Crystal  Space group  Functional  Stiffness matrix element C44 [GPa]  Stiffness matrix element C55 [GPa]  Stiffness matrix element C66 [GPa]  Stiffness matrix element C15 [GPa]  Stiffness matrix element C25 [GPa]  Stiffness matrix element C35 [GPa]
NiZr₂S₄  Cm  r²SCAN  46.0  43.4  45.5  6.0  -9.5  -17.5